Computed values

Ca$_2$Cu$_3$ZnSi$_4$ in #115, wavelength: 555, thickness: 10
functional: PBEsol, from the optical spectrum
free-carrier plasma energy: 5.09 eV

CaMg$_3$CdB in #164
functional: r2SCAN, from the optical spectrum
free-carrier plasma energy: 4.73 eV

BaGaN in P4/nmm
functional: r2SCAN+rVV10, from the optical spectrum
free-carrier plasma energy: 2.39 eV

YPd$_2$Si$_2$ in #139
functional: r2SCAN, from the optical spectrum
free-carrier plasma energy: 5.56 eV

MgCd in Pmma
functional: r2SCAN, from the optical spectrum
free-carrier plasma energy: 6.85 eV

GaTh$_2$N$_2$ in #129
functional: r2SCAN+rVV10, from the optical spectrum
free-carrier plasma energy: 4.79 eV

NaCa$_3$Cu$_2$O$_6$ in #8
functional: r2SCAN+rVV10, from the optical spectrum
free-carrier plasma energy: 2.89 eV

Pb$_3$Zn$_{17}$S$_{17}$ in #156, wavelength: 555, thickness: 200
functional: PBEsol, from the optical spectrum
free-carrier plasma energy: 2.04 eV